Within r2SCAN+rVV10, orthorhombic PbMn2ZrO6 [Pmc21] is found to have a formation energy from the elements of -2.39 eV/atom.
fergusonite ErNbO4 was studied in hybrid DFT (HSE06) (remark: 4f levels left out), where its computed energy band gap equals 5.28 eV.
double perovskite Sr2YbSbO6 was studied in DFT (r2SCAN), where its formation energy from the elements equals -2.85 eV/atom.
Mg2TcO4 [Imm2] was studied in DFT (PBE), where its average volume per atom equals 11.1 Å³ per atom.
tetragonal CsHgBrCl2 [P4/mbm] was studied in r2SCAN+rVV10, where its average volume per atom equals 31.8 Å³ per atom.
monoclinic LiFePO5 [C2/m] was studied in r2SCAN+U, where its formation energy from the elements equals -1.89 eV/atom.
tetragonal MnAs [P4/nmm] was studied in DFT (r2SCAN), where its formation energy from the elements equals -0.18 eV/atom. As measured, MnAs (P63/mmc) has a formation enthalpy of -13.7 kcal/mol, or -0.297 eV/atom (298 K).
Within DFT (r2SCAN), tetragonal Sc2PtIn [P4/mmm] is found to have a magnetic moment per atom of 0.00 μB per atom.
Within r2SCAN+rVV10, hexagonal BaAgP [P63/mmc] is found to have a formation energy from the elements of -0.89 eV/atom.
hexagonal Y2CuAs2 [P63/mmc] was studied in DFT (r2SCAN), where its formation energy from the elements equals -1.35 eV/atom.
Within r2SCAN+rVV10, orthorhombic KBa2LaS4 [Cmmm] is found to have a formation energy from the elements of -2.32 eV/atom.
Within r2SCAN+rVV10, monoclinic BaPdSc2Se6 [C2/m] is found to have a formation energy from the elements of -1.43 eV/atom.